Computed values

LDA on r2SCAN+rVV10 geometries gives a free-standing ZrO$_2$ slab (parent phase: polar orthorhombic Pca21, orientation: (100), cation layers: 6) (polarization along c, 1×2 supercell of 51 Å², unpassivated, 1 Ta on Zr sites and 1 N on O sites, dopants at the surface cation layer) (remark: the same calculation in r2SCAN+rVV10 missed its lab check; the doped film is only metastable with the dopants in the middle) a segregation energy from the film's middle (negative if favorable) of -0.641 eV per Ta.
one-shot HSE06 on r2SCAN+rVV10 orbitals and geometries gives a free-standing Hf$_{0.5}$Zr$_{0.5}$O$_2$ slab (parent phase: polar orthorhombic Pca21, orientation: (100), cation layers: 6) (polar axis c, Hf and Zr in alternate planes, 1×2 cell, bare, doped with 1 Ta for Hf and 1 N for O per 51 Å² cell, dopants in the outermost cation layer at the face with the lower vacuum level before doping) (remark: the same calculation in r2SCAN+rVV10 missed its lab check; the doped film is only metastable; the doped film is only metastable with the dopants in the middle) a segregation energy from the film's middle (negative if favorable) of -0.683 eV per Ta.